Computed values

RbKCl2 (P4/mmm) (-2.4% uniaxial strain along [001], other dimensions held) was studied in PET-OMAD-S (machine-learned potential), where its energy relative to the unstrained cell equals 2.435 meV/atom and its uniaxial stress, positive in tension equals -1.194 GPa.
NaAgSe (P4/nmm) (+0.75% biaxial strain in the (001) plane) was studied in PBE+D3(BJ), where its energy relative to the unstrained cell equals 0.470 meV/atom and its mean in-plane stress, positive in tension equals 0.501 GPa.
BaMg2Pb2 (P4/nmm) (+1.5% biaxial strain in the (001) plane) was studied in PET-OMat-S (machine-learned potential), where its energy relative to the unstrained cell equals 2.324 meV/atom and its mean in-plane stress, positive in tension equals 0.752 GPa.
Within PBE, monoclinic Ti5Hf3Si8 (Pm, #6) (biaxially strained by +1% in the (001) plane) is found to have an energy relative to the unstrained cell of 2.780 meV/atom and a mean in-plane stress, positive in tension of 2.979 GPa.
La3Re2O10 (C2/m) (-2.25% biaxial strain in the (001) plane) was studied in SevenNet-l3i5 (machine-learned potential), where its energy relative to the unstrained cell equals 6.609 meV/atom and its mean in-plane stress, positive in tension equals -3.454 GPa.
Sc2ZrAs2Se2 (Pmmm) (+1.5% biaxial strain in the (010) plane) was studied in PET-OMat-S (machine-learned potential), where its energy relative to the unstrained cell equals 6.545 meV/atom and its mean in-plane stress, positive in tension equals 2.935 GPa.
monoclinic SiO2 (C2, #5) (biaxially strained by -0.75% in the (001) plane) was studied in PBE, where its energy relative to the unstrained cell equals 0.845 meV/atom and its mean in-plane stress, positive in tension equals -0.858 GPa.
cubic Ti2SrBaO6 (Fm-3m, #225) (biaxially strained by +0.5% in the (001) plane) was studied in PBEsol, where its energy relative to the unstrained cell equals 0.582 meV/atom and its mean in-plane stress, positive in tension equals 1.805 GPa.
Within PET-MAD-S 1.6+D3(BJ) (machine-learned potential), hexagonal Ga2SeS (P-6m2, #187) (-2.4% axial strain in the [11-20] direction) is found to have an energy relative to the unstrained cell of 4.464 meV/atom and a uniaxial stress, positive in tension of -2.637 GPa.
Within PET-OMAD-S (machine-learned potential), orthorhombic ZrHfO4 (Pban, #50) (biaxially strained by -1% in the (100) plane) is found to have an energy relative to the unstrained cell of 2.773 meV/atom and a mean in-plane stress, positive in tension of -4.161 GPa.
Within SevenNet-l3i5 (machine-learned potential), orthorhombic AlInScN3 (Imm2, #44) (-1.5% uniaxial deformation along [001], cell otherwise fixed) is found to have an energy relative to the unstrained cell of 2.813 meV/atom and a uniaxial stress, positive in tension of -5.514 GPa.
rhombohedral Zn5S3Te2 (R3m, #160) (-1% axial strain in the [11-20] direction) was studied in PBEsol, where its energy relative to the unstrained cell equals 0.765 meV/atom and its uniaxial stress, positive in tension equals -0.801 GPa.